DFT results

1. 2H-WSe2 (P63/mmc) with Nb on 3.12% of the W sites (5.0×10²⁰ cm⁻³), bulk layered crystal, periodic array of neutral dopants, at the undoped r2SCAN+rVV10 lattice, no spin-orbit coupling: r²SCAN on r²SCAN+rVV10 geometries (remark: the same calculation in HSE06 missed its lab check) theoretical change in the band gap (undoped host with as many holes in jellium) 0.007 eV